First-principles data

1. F_O in low-density a-InGaZnO<sub>4</sub> (4.75 g/cm³), mean over sites: DD-PBE0 (remark: a learned potential made the glass; not checked against measurements; some of its traps are shallow in r2SCAN, and may ionise in a larger cell) (-1/+1) charge transition level below the CBM 0.25 eV